First-principles data

PET-MAD-S 1.6 (machine-learned potential) gives InB3AsSb3 in Pmm2, No. 25 a lowest optical phonon frequency at Γ (imaginary shown as negative) of 36.69 1/cm.

PBEsol gives Ni3Co3Ga2 in Pmmm, No. 47 a lowest optical phonon frequency at Γ (imaginary shown as negative) of 120.1 1/cm.

r2SCAN gives LaAuPb in P6_3mc, No. 186 a lowest optical phonon frequency at Γ (imaginary shown as negative) of 53.02 1/cm.

HSE06 predicts that HfZr5Se6 in P-62m has a lowest optical phonon frequency at Γ (imaginary shown as negative) of -35.97 1/cm.